Simulation summary

Within mBJ, ZnInGaSnN4 (space group Pm) (remark: doubtful) is found to have a hole effective mass m_h* harmonically averaged over directions of 0.936 m₀.

CaMgHf2O6 (space group Imm2) was studied in DFT (LDA), where its hole effective mass m_h* harmonically averaged over directions equals 1.066 m₀.

As2SSe2 (space group R-3m) was studied in r2SCAN+D3(BJ), where its hole effective mass m_h* harmonically averaged over directions equals 0.456 m₀.

Within DFT (PBEsol), K2SrOsO6 (space group Fm-3m) (remark: doubtful) is found to have a hole effective mass m_h* harmonically averaged over directions of 2.703 m₀.